DFT results

Formula; Symmetry; System; Method; Substitution energy E_sub [eV]
ZrTiC₂; #166; Mg substitutional on Ti (Mg_Ti), 1 in 7; PBEsol; 4.6
andalusite (Al₂SiO₅); -; Ga substitutional on Al (Ga_Al) (6-fold site), 1 in 8; PBEsol; 3.1